Computed values

HSE06 hybrid DFT run on hydrogen interstitial (H_i) in amorphous In-Sc oxide with In:Sc = 5:1, averaged over sites (remark: a learned potential made the glass; not checked against measurements; in r2SCAN it would probably ionise first at some sites) finished: lowest barrier for a single H hop between metal atoms, charge state -1 = 0.79 eV
r2SCAN meta-GGA run on interstitial N2 in an amorphous In–Ga–Zn oxide with atomic ratio In:Ga:Zn = 2:1:1, void-adjacent site average (remark: a learned potential made the glass; not checked against measurements; a lower hop is often missed; one hop doesn't show how mobile it is) finished: lowest activation barrier ΔE‡ for single-step N2 migration (charge 0) = 1.83 eV
HSE06 (relaxed in HSE06) run on O-site F dopant in amorphous InGaZnO (In/Ga/Zn = 2/2/1), averaged over sites (remark: a learned potential made the glass; not checked against measurements; a lower hop is often missed; one hop doesn't show how mobile it is) finished: minimum F jump barrier, charge state +1 = 1.66 eV
HSE06 (relaxed in HSE06) run on O interstitial in amorphous InGaZnO4 (cooling rate 3 K/ps), averaged over sites (remark: a learned potential made the glass; not checked against measurements; it may sooner change its charge at most sites; a lower hop is often missed) finished: lowest single-hop barrier (charge 0, the O-O bond passes to another pair of O) = 1.33 eV